{"compound": "Ga₂ScIn₃Cu₆O₁₂", "space_group": "P-31m, No. 162", "method": "MACE-MPA-0 (machine-learned potential)", "bulk modulus B_0 [GPa]": 130}
{"compound": "PbSn₃Se₄", "space_group": "Pm-3m, No. 221", "method": "DFT (PBEsol)", "E_form [eV/atom]": -0.46}
{"compound": "MnCuKS₂", "space_group": "I-4m2, No. 119", "method": "MACE-MPA-0 (machine-learned potential)", "Voigt–Reuss–Hill shear modulus [GPa]": 10.71, "Hill-averaged Young's modulus [GPa]": 28.41, "C11 [GPa]": 63.82, "C12 [GPa]": 14.14, "C13 [GPa]": 11.33, "C33 [GPa]": 46.63}
{"compound": "ordered Hf₀.₅Ti₀.₅O₂", "space_group": "P2₁2₁2, No. 18", "system": "(0 1 0) face, 7.6 Å film", "method": "DFT (PBEsol)", "mean nearest-neighbor separation [Å]": 1.914, "slab thickness d between the centres of the outermost atoms [Å]": 6.680, "minimum atomic pair distance r_min [Å]": 1.805}
{"compound": "WTaN₂", "space_group": "Pmn2₁, No. 31", "system": "(1 0 0) face, 9.2 Å film", "method": "DFT (PBE)", "work function φ [eV]": 3.79}
{"compound": "Ca4SeS3", "space_group": "Pm-3m", "method": "DFT (PBEsol)", "Voigt–Reuss–Hill shear modulus [GPa]": 40.10, "Hill-averaged Young's modulus [GPa]": 98.08, "mixing energy relative to CaS and CaSe in the Fm-3m structure [meV/atom]": 12.57, "ν_VRH": 0.223, "isotropic aggregate V_P [km/s]": 6.103, "polycrystalline transverse sound velocity [km/s]": 3.644}
{"compound": "ordered Hf₀.₅Zr₀.₅S₂", "space_group": "C2/m, No. 12", "system": "2D sheet, 1 layer", "method": "PBE+D3(BJ)", "E_form [eV/atom]": -1.60}
{"compound": "Ga3V3N8", "space_group": "Pm", "system": "C substituting for N (site 3 of 8), 1 in 16", "method": "DFT (PBEsol)", "lattice parameter along the a axis [Å]": 7.690, "length of lattice vector b [Å]": 3.210, "unit cell dimension c [Å]": 7.960, "⟨d⟩ from the doped site to its 3 NNs [Å]": 1.926, "per-atom volume change ΔV/V_0 [%]": 0.468}
{"compound": "ZnBeSe₂", "space_group": "I-42d, No. 122", "system": "Al_{Zn}, 1 in 8", "method": "DFT (PBE)", "energy of substitution [eV]": 1.47}
{"compound": "NaCl-type LiH", "system": "(1 1 0) face, 9.8 Å film", "method": "HSE03", "valence band maximum below the vacuum level [eV]": 4.76}
{"compound": "CuNi₃Pt₂", "space_group": "P2/m, No. 10", "method": "DFT-LDA", "atomic volume [A^3/atom]": 11.9}
{"compound": "α-quartz GeO₂", "space_group": "P3₁21, No. 152", "system": "(0001) face, 17.1 Å film", "method": "hybrid DFT (HSE06)", "valence band maximum below the vacuum level [eV]": 9.66}
{"compound": "BiSbSeTe₂", "space_group": "C2/m, No. 12", "system": "2D sheet, 1 layer", "method": "PBE+D3(BJ)", "electron affinity [eV]": 4.34}
{"compound": "S-phase Al₂CuMg", "system": "Au_{Cu}, 12.5% Au", "method": "DFT (r2SCAN)", "density of electronic states g(E) within roughly 0.4 eV on either side of the Fermi level [states/eV per atom]": 0.254}
{"compound": "P-AlTi₃C", "system": "Pb_{Al}, 14.3% Pb", "method": "DFT (PBEsol)", "density of electronic states g(E) within roughly 0.4 eV on either side of the Fermi level [states/eV per atom]": 0.709}
{"compound": "Li3Cl2Br", "space_group": "C2/m", "system": "S substituting for Br, 1 in 5", "method": "DFT (r2SCAN)", "lattice parameter along the a axis [Å]": 6.359, "length of lattice vector b [Å]": 11.19, "unit cell dimension c [Å]": 3.610, "⟨d⟩ from the doped site to its 6 NNs [Å]": 2.613, "per-atom volume change ΔV/V_0 [%]": -0.944}